Computed values

With r2SCAN+rVV10, we obtain for one H2O molecule in densified amorphous SiO2 (at one cell's bottleneck, in a ring of 6 Si and 6 O atoms, centred 2.13 Å from the nearest atom of the undisturbed glass, closest contact H to O 1.92 Å, at the transition state) (remark: the glass is a bond-switching model) a 7th highest harmonic eigenfrequency of the guest with the glass immobilised of 400 cm-1 and a 8th highest harmonic eigenfrequency of the guest with the glass immobilised of 310 cm-1.
With r2SCAN+rVV10, we obtain for one H2O molecule in TiO2 in the amorphous state (guest at the saddle point, in the migration bottleneck of one glass model, centred 1.59 Å from the nearest atom before gas insertion, tightest contact H to O 1.38 Å) (remark: a learned potential made the glass; bonds of the glass change; for the intact gas, which may also react with the glass; the gas reacts beyond the saddle; a lower path may be missing) a largest harmonic wavenumber of the guest species with the host immobilized of 3440 cm-1, a guest harm. vib. freq. (2nd highest, glass fixed) of 2490 cm-1, a 3rd highest harmonic frequency of the guest (host atoms fixed) of 1670 cm-1, a 4th highest harmonic eigenfrequency of the guest with the glass immobilised of 1200 cm-1, a 5th highest harmonic eigenfrequency of the guest with the glass immobilised of 770 cm-1 and a 6th highest harmonic eigenfrequency of the guest with the glass immobilised of 610 cm-1.
Calculations on one He atom in amorphous GeS2 (at one cell's bottleneck, in a ring of 9 Ge and 9 S atoms, centred 2.38 Å from the nearest atom of the undisturbed glass, closest contact He to S 2.76 Å, at the transition state) with r2SCAN+rVV10 (remark: a learned potential made the glass) yield a largest harmonic wavenumber of the guest species with the host immobilized of 380 cm-1 and a guest harm. vib. freq. (2nd highest, glass fixed) of 120 cm-1.
Calculations on one NH3 molecule in organosilicate glass (SiCOH) with 25% of its bridges as Si-CH2-Si (Si32C16O48H32 model) (at rest in the deepest energy well of a single cell, centered 2.43 Å from the closest atom of the undisturbed matrix, with a closest contact of 2.31 Å between H and O) with r2SCAN+rVV10 (remark: the glass is a bond-switching model) yield a 7th highest harmonic eigenfrequency of the guest with the glass immobilised of 300 cm-1, a 8th highest harmonic eigenfrequency of the guest with the glass immobilised of 230 cm-1, a 9th highest harmonic eigenfrequency of the guest with the glass immobilised of 130 cm-1, a 10th highest harmonic eigenfrequency of the guest with the glass immobilised of 110 cm-1 and a 11th highest harmonic eigenfrequency of the guest with the glass immobilised of 60 cm-1.
Calculations on one H2 molecule in amorphous SiOCN with 11% H (modelled as Si40O40N18C10H14) (at one cell's lowest site, centred 2.45 Å from the nearest atom of the undisturbed glass, closest contact H to H 2.42 Å, at rest) with r2SCAN+rVV10 (remark: the glass is a bond-switching model) yield a largest harmonic wavenumber of the guest species with the host immobilized of 4340 cm-1, a guest harm. vib. freq. (2nd highest, glass fixed) of 300 cm-1, a 3rd highest harmonic frequency of the guest (host atoms fixed) of 210 cm-1 and a 4th highest harmonic eigenfrequency of the guest with the glass immobilised of 190 cm-1.
With r2SCAN+rVV10, we obtain for one NO molecule in Si28B6P4O75 glass (a borophosphosilicate with Si, B and P in the atomic proportions 14:3:2) (at one cell's bottleneck, in a ring of 5 Si, 1 B, 1 P and 7 O atoms, centred 2.21 Å from the nearest atom of the undisturbed glass, closest contact N to B 2.52 Å, at the transition state) (remark: the glass is a bond-switching model; the search can miss sites where the gas takes an electron or reacts) a largest harmonic wavenumber of the guest species with the host immobilized of 1980 cm-1, a guest harm. vib. freq. (2nd highest, glass fixed) of 260 cm-1, a 3rd highest harmonic frequency of the guest (host atoms fixed) of 230 cm-1, a 4th highest harmonic eigenfrequency of the guest with the glass immobilised of 170 cm-1 and a 5th highest harmonic eigenfrequency of the guest with the glass immobilised of 100 cm-1.
Calculations on one NH3 molecule in porous organosilicate glass (SiCOH) with two methyl groups to three Si (modelled as Si27C18O45H54) (at one cell's bottleneck, centred 2.65 Å from the nearest atom of the undisturbed glass, closest contact N to H 2.60 Å, at the transition state) with r2SCAN+rVV10 (remark: the glass is a bond-switching model) yield a largest harmonic wavenumber of the guest species with the host immobilized of 3570 cm-1, a guest harm. vib. freq. (2nd highest, glass fixed) of 3560 cm-1, a 3rd highest harmonic frequency of the guest (host atoms fixed) of 3450 cm-1, a 4th highest harmonic eigenfrequency of the guest with the glass immobilised of 1650 cm-1, a 5th highest harmonic eigenfrequency of the guest with the glass immobilised of 1640 cm-1 and a 6th highest harmonic eigenfrequency of the guest with the glass immobilised of 1060 cm-1.
With r2SCAN+rVV10, we obtain for one H2O molecule in a-SiO2 with OH:Si = 1:6 (Si36O75H6 cell) (at rest in the deepest energy well of a single cell, centered 2.41 Å from the closest atom of the undisturbed matrix, with a closest contact of 1.65 Å between O and H) (remark: the glass is a bond-switching model) a largest harmonic wavenumber of the guest species with the host immobilized of 3790 cm-1, a guest harm. vib. freq. (2nd highest, glass fixed) of 3550 cm-1, a 3rd highest harmonic frequency of the guest (host atoms fixed) of 1610 cm-1, a 4th highest harmonic eigenfrequency of the guest with the glass immobilised of 740 cm-1, a 5th highest harmonic eigenfrequency of the guest with the glass immobilised of 460 cm-1 and a 6th highest harmonic eigenfrequency of the guest with the glass immobilised of 390 cm-1.
Calculations on one He atom in amorphous ZrO2 (at one cell's bottleneck, in a ring of 3 Zr and 3 O atoms, centred 1.29 Å from the nearest atom of the undisturbed glass, closest contact He to O 1.98 Å, at the transition state) with r2SCAN+rVV10 (remark: a learned potential made the glass; bonds of the glass change) yield a largest harmonic wavenumber of the guest species with the host immobilized of 810 cm-1 and a guest harm. vib. freq. (2nd highest, glass fixed) of 710 cm-1.
Calculations on one NH3 molecule in a-C:H with 36 at.% H (modeled as C96H54) (at one cell's bottleneck, in a ring of 27 C atoms, centred 1.45 Å from the nearest atom of the undisturbed glass, closest contact H to H 1.68 Å, at the transition state) with r2SCAN+rVV10 (remark: the glass is a bond-switching model; for the intact gas, which may also react with the glass) yield a 7th highest harmonic eigenfrequency of the guest with the glass immobilised of 480 cm-1, a 8th highest harmonic eigenfrequency of the guest with the glass immobilised of 410 cm-1, a 9th highest harmonic eigenfrequency of the guest with the glass immobilised of 360 cm-1, a 10th highest harmonic eigenfrequency of the guest with the glass immobilised of 320 cm-1 and a 11th highest harmonic eigenfrequency of the guest with the glass immobilised of 270 cm-1.
Calculations on one HCl molecule in a-SiCN:H with 39 at.% H (modeled as Si36N22C28H54) (site of lowest insertion energy in one supercell, nearest atom of the unperturbed glass 2.79 Å from its center, tightest contact H–H 1.54 Å, thermal motion neglected) with r2SCAN+rVV10 (remark: the glass is a bond-switching model; for the intact gas, which may also react with the glass) yield a largest harmonic wavenumber of the guest species with the host immobilized of 2470 cm-1, a guest harm. vib. freq. (2nd highest, glass fixed) of 470 cm-1, a 3rd highest harmonic frequency of the guest (host atoms fixed) of 440 cm-1, a 4th highest harmonic eigenfrequency of the guest with the glass immobilised of 90 cm-1, a 5th highest harmonic eigenfrequency of the guest with the glass immobilised of 60 cm-1 and a 6th highest harmonic eigenfrequency of the guest with the glass immobilised of 30 cm-1.
With r2SCAN+rVV10, we obtain for one CH4 molecule in Si32P4O74 model of phosphosilicate glass with one phosphorus atom per eight silicon atoms (guest at the saddle point, in the migration bottleneck of one glass model, centred 2.82 Å from the nearest atom before gas insertion, tightest contact H to O 2.44 Å) (remark: the glass is a bond-switching model; bonds of the glass change; the gas only turns or shifts at the saddle; counted from a lower form of the glass; one of the path's saddles is unconfirmed, so the barrier may be too low) a 7th highest harmonic eigenfrequency of the guest with the glass immobilised of 1350 cm-1, a 8th highest harmonic eigenfrequency of the guest with the glass immobilised of 1330 cm-1, a 9th highest harmonic eigenfrequency of the guest with the glass immobilised of 1330 cm-1, a 10th highest harmonic eigenfrequency of the guest with the glass immobilised of 400 cm-1, a 11th highest harmonic eigenfrequency of the guest with the glass immobilised of 360 cm-1 and a 12th highest harmonic eigenfrequency of the guest with the glass immobilised of 320 cm-1.
Calculations on one Ne atom in AlN in the amorphous state (at rest in the deepest energy well of a single cell, centered 2.05 Å from the closest atom of the undisturbed matrix, with a closest contact of 2.55 Å between Ne and N) with r2SCAN+rVV10 (remark: a learned potential made the glass; bonds of the glass change) yield a largest harmonic wavenumber of the guest species with the host immobilized of 260 cm-1, a guest harm. vib. freq. (2nd highest, glass fixed) of 190 cm-1 and a 3rd highest harmonic frequency of the guest (host atoms fixed) of 150 cm-1.
Calculations on one CH4 molecule in a-SiCN:H with 21 at.% H (modeled as Si46N32C26H28) (site of lowest insertion energy in one supercell, nearest atom of the unperturbed glass 2.3 Å from its center, tightest contact H–H 1.98 Å, thermal motion neglected) with r2SCAN+rVV10 (remark: the glass is a bond-switching model; for the intact gas, which may also react with the glass) yield a largest harmonic wavenumber of the guest species with the host immobilized of 3150 cm-1, a guest harm. vib. freq. (2nd highest, glass fixed) of 3120 cm-1, a 3rd highest harmonic frequency of the guest (host atoms fixed) of 3110 cm-1, a 4th highest harmonic eigenfrequency of the guest with the glass immobilised of 2990 cm-1, a 5th highest harmonic eigenfrequency of the guest with the glass immobilised of 1540 cm-1 and a 6th highest harmonic eigenfrequency of the guest with the glass immobilised of 1520 cm-1.
Calculations on one H2 molecule in Si4O5N2 in the amorphous state (at rest in the deepest energy well of a single cell, centered 2.83 Å from the closest atom of the undisturbed matrix, with a closest contact of 2.67 Å between H and O) with r2SCAN+rVV10 (remark: a learned potential made the glass) yield a largest harmonic wavenumber of the guest species with the host immobilized of 4350 cm-1, a guest harm. vib. freq. (2nd highest, glass fixed) of 410 cm-1, a 3rd highest harmonic frequency of the guest (host atoms fixed) of 360 cm-1, a 4th highest harmonic eigenfrequency of the guest with the glass immobilised of 230 cm-1, a 5th highest harmonic eigenfrequency of the guest with the glass immobilised of 220 cm-1 and a 6th highest harmonic eigenfrequency of the guest with the glass immobilised of 160 cm-1.
Calculations on one He atom in Ta2O5 in the amorphous state (at rest in the deepest energy well of a single cell, centered 2.55 Å from the closest atom of the undisturbed matrix, with a closest contact of 2.59 Å between He and O) with r2SCAN+rVV10 (remark: a learned potential made the glass) yield a largest harmonic wavenumber of the guest species with the host immobilized of 250 cm-1, a guest harm. vib. freq. (2nd highest, glass fixed) of 160 cm-1 and a 3rd highest harmonic frequency of the guest (host atoms fixed) of 110 cm-1.